First-principles data

CaScTaCu2 [I-4m2] | PBEsol | lowest optical phonon at the zone centre (negative if imaginary) 67.88 cm⁻¹ | resistivity from phonons at 300 K (in the basal plane) 134.0 μΩ cm | resistivity from phonons at 300 K (along c) 230.0 μΩ cm | electron-phonon coupling constant λ 0.786 | electrons' mean free path at 300 K 1.505 nm
RhCu5 [R32] | PET-OMAD-S (machine-learned potential) | lowest optical phonon at the zone centre (negative if imaginary) 99.73 cm⁻¹